Relaxed structures from a DFT study of these cases:
- the Σ3 (112)[1-10] symmetric tilt grain boundary in bcc W; pulled along its normal at 0 K with the lateral lattice held, 20-site bicrystal 2.7 Å across at its narrowest with boundaries 13 Å apart
- a perfect crystal of bcc W; pulled normal to (112) at 0 K with the lateral lattice held and no shear, in its smallest cell

They can include metastable forms, forms that only their symmetry keeps from distorting, and reference structures, such as a clean host or a free molecule. Many lattices were held, and may come from another functional. Learned potentials proposed many of the starting structures, and made any amorphous part.

A periodic cell (1 W atom), relaxed in r2SCAN with the lattice held, which leaves a tensile stress of 39.5 GPa along z:
1
Lattice="0 2.748 0 -2.2437 -0.916 1.4509 2.2437 -0.916 1.4509" pbc="T T T"
W 0 0 0

A periodic cell (1 W atom), relaxed in r2SCAN with the lattice held, which leaves a tensile stress of 43.3 GPa along z:
1
Lattice="0 2.748 0 -2.2437 -0.916 1.4897 2.2437 -0.916 1.4897" pbc="T T T"
W 0 0 0

A periodic cell (1 W atom), relaxed in r2SCAN with the lattice held, which leaves a tensile stress of 46.3 GPa along z:
1
Lattice="0 2.748 0 -2.2437 -0.916 1.5286 2.2437 -0.916 1.5286" pbc="T T T"
W 0 0 0

A periodic cell (1 W atom), relaxed in r2SCAN with the lattice held, which leaves a tensile stress of 48.4 GPa along z:
1
Lattice="0 2.748 0 -2.2437 -0.916 1.5675 2.2437 -0.916 1.5675" pbc="T T T"
W 0 0 0

A periodic cell (1 W atom), relaxed in r2SCAN with the lattice held, which leaves a tensile stress of 50.0 GPa along z:
1
Lattice="0 2.748 0 -2.2437 -0.916 1.6063 2.2437 -0.916 1.6063" pbc="T T T"
W 0 0 0

A periodic cell (1 W atom), relaxed in r2SCAN with the lattice held, which leaves a tensile stress of 51.0 GPa along z:
1
Lattice="0 2.748 0 -2.2437 -0.916 1.6452 2.2437 -0.916 1.6452" pbc="T T T"
W 0 0 0

A periodic cell (1 W atom), relaxed in r2SCAN with the lattice held, which leaves a tensile stress of 51.5 GPa along z:
1
Lattice="0 2.748 0 -2.2437 -0.916 1.684 2.2437 -0.916 1.684" pbc="T T T"
W 0 0 0

A periodic cell (1 W atom), relaxed in r2SCAN with the lattice held, which leaves a tensile stress of 51.4 GPa along z:
1
Lattice="0 2.748 0 -2.2437 -0.916 1.7618 2.2437 -0.916 1.7618" pbc="T T T"
W 0 0 0

A periodic cell (1 W atom), relaxed in r2SCAN with the lattice held, which leaves a tensile stress of 51.0 GPa along z:
1
Lattice="0 2.748 0 -2.2437 -0.916 1.8006 2.2437 -0.916 1.8006" pbc="T T T"
W 0 0 0

A periodic cell (1 W atom), relaxed in r2SCAN with the lattice held, which leaves a tensile stress of 50.3 GPa along z:
1
Lattice="0 2.748 0 -2.2437 -0.916 1.8395 2.2437 -0.916 1.8395" pbc="T T T"
W 0 0 0

A periodic cell (1 W atom), relaxed in r2SCAN with the lattice held, which leaves a tensile stress of 51.6 GPa along z:
1
Lattice="0 2.748 0 -2.2437 -0.916 1.7326 2.2437 -0.916 1.7326" pbc="T T T"
W 0 0 0

A periodic cell (1 W atom), relaxed in PBEsol with the lattice held, which leaves a compressive stress of 0.2 GPa along z:
1
Lattice="0 2.7334 0 -2.2319 -0.9111 1.2886 2.2319 -0.9111 1.2886" pbc="T T T"
W 0 0 0

A periodic cell (1 W atom), relaxed in PBEsol with the lattice held, which leaves a tensile stress of 13.8 GPa along z:
1
Lattice="0 2.7334 0 -2.2319 -0.9111 1.3272 2.2319 -0.9111 1.3272" pbc="T T T"
W 0 0 0

A periodic cell (1 W atom), relaxed in PBEsol with the lattice held, which leaves a tensile stress of 24.9 GPa along z:
1
Lattice="0 2.7334 0 -2.2319 -0.9111 1.3659 2.2319 -0.9111 1.3659" pbc="T T T"
W 0 0 0

A periodic cell (1 W atom), relaxed in PBEsol with the lattice held, which leaves a tensile stress of 33.6 GPa along z:
1
Lattice="0 2.7334 0 -2.2319 -0.9111 1.4045 2.2319 -0.9111 1.4045" pbc="T T T"
W 0 0 0

A periodic cell (1 W atom), relaxed in PBEsol with the lattice held, which leaves a tensile stress of 39.7 GPa along z:
1
Lattice="0 2.7334 0 -2.2319 -0.9111 1.4432 2.2319 -0.9111 1.4432" pbc="T T T"
W 0 0 0

A periodic cell (1 W atom), relaxed in PBEsol with the lattice held, which leaves a tensile stress of 43.8 GPa along z:
1
Lattice="0 2.7334 0 -2.2319 -0.9111 1.4818 2.2319 -0.9111 1.4818" pbc="T T T"
W 0 0 0

A periodic cell (1 W atom), relaxed in PBEsol with the lattice held, which leaves a tensile stress of 46.8 GPa along z:
1
Lattice="0 2.7334 0 -2.2319 -0.9111 1.5205 2.2319 -0.9111 1.5205" pbc="T T T"
W 0 0 0

A periodic cell (1 W atom), relaxed in PBEsol with the lattice held, which leaves a tensile stress of 49.1 GPa along z:
1
Lattice="0 2.7334 0 -2.2319 -0.9111 1.5592 2.2319 -0.9111 1.5592" pbc="T T T"
W 0 0 0

A periodic cell (1 W atom), relaxed in PBEsol with the lattice held, which leaves a tensile stress of 50.6 GPa along z:
1
Lattice="0 2.7334 0 -2.2319 -0.9111 1.5978 2.2319 -0.9111 1.5978" pbc="T T T"
W 0 0 0

A periodic cell (1 W atom), relaxed in PBEsol with the lattice held, which leaves a tensile stress of 51.5 GPa along z:
1
Lattice="0 2.7334 0 -2.2319 -0.9111 1.6365 2.2319 -0.9111 1.6365" pbc="T T T"
W 0 0 0

A periodic cell (1 W atom), relaxed in PBEsol with the lattice held, which leaves a tensile stress of 52.1 GPa along z:
1
Lattice="0 2.7334 0 -2.2319 -0.9111 1.6751 2.2319 -0.9111 1.6751" pbc="T T T"
W 0 0 0

A periodic cell (1 W atom), relaxed in PBEsol with the lattice held, which leaves a tensile stress of 52.2 GPa along z:
1
Lattice="0 2.7334 0 -2.2319 -0.9111 1.7524 2.2319 -0.9111 1.7524" pbc="T T T"
W 0 0 0

A periodic cell (1 W atom), relaxed in PBEsol with the lattice held, which leaves a tensile stress of 51.8 GPa along z:
1
Lattice="0 2.7334 0 -2.2319 -0.9111 1.7911 2.2319 -0.9111 1.7911" pbc="T T T"
W 0 0 0

A periodic cell (1 W atom), relaxed in PBEsol with the lattice held, which leaves a tensile stress of 51.2 GPa along z:
1
Lattice="0 2.7334 0 -2.2319 -0.9111 1.8298 2.2319 -0.9111 1.8298" pbc="T T T"
W 0 0 0

A periodic cell (1 W atom), relaxed in PBEsol with the lattice held, which leaves a tensile stress of 52.3 GPa along z:
1
Lattice="0 2.7334 0 -2.2319 -0.9111 1.7234 2.2319 -0.9111 1.7234" pbc="T T T"
W 0 0 0

A periodic cell (1 W atom), relaxed in RPBE with the lattice held, which leaves a compressive stress of 0.1 GPa along z:
1
Lattice="0 2.7702 0 -2.2619 -0.9234 1.3059 2.2619 -0.9234 1.3059" pbc="T T T"
W 0 0 0

A periodic cell (1 W atom), relaxed in RPBE with the lattice held, which leaves a tensile stress of 12.7 GPa along z:
1
Lattice="0 2.7702 0 -2.2619 -0.9234 1.3451 2.2619 -0.9234 1.3451" pbc="T T T"
W 0 0 0

A periodic cell (1 W atom), relaxed in RPBE with the lattice held, which leaves a tensile stress of 22.8 GPa along z:
1
Lattice="0 2.7702 0 -2.2619 -0.9234 1.3842 2.2619 -0.9234 1.3842" pbc="T T T"
W 0 0 0

A periodic cell (1 W atom), relaxed in RPBE with the lattice held, which leaves a tensile stress of 30.7 GPa along z:
1
Lattice="0 2.7702 0 -2.2619 -0.9234 1.4234 2.2619 -0.9234 1.4234" pbc="T T T"
W 0 0 0

A periodic cell (1 W atom), relaxed in RPBE with the lattice held, which leaves a tensile stress of 36.0 GPa along z:
1
Lattice="0 2.7702 0 -2.2619 -0.9234 1.4626 2.2619 -0.9234 1.4626" pbc="T T T"
W 0 0 0

A periodic cell (1 W atom), relaxed in RPBE with the lattice held, which leaves a tensile stress of 39.5 GPa along z:
1
Lattice="0 2.7702 0 -2.2619 -0.9234 1.5018 2.2619 -0.9234 1.5018" pbc="T T T"
W 0 0 0

A periodic cell (1 W atom), relaxed in RPBE with the lattice held, which leaves a tensile stress of 42.1 GPa along z:
1
Lattice="0 2.7702 0 -2.2619 -0.9234 1.541 2.2619 -0.9234 1.541" pbc="T T T"
W 0 0 0
